First-principles data

gas-phase reaction ZrCl3(OtBu) → ZrCl3(OH) + Me2C=CH2 | ωB97M-V//PBE0-D3(BJ) (remark: not checked against measurements) | Gibbs free energy change of the reaction at 500 K and 1 bar: -12 kJ/mol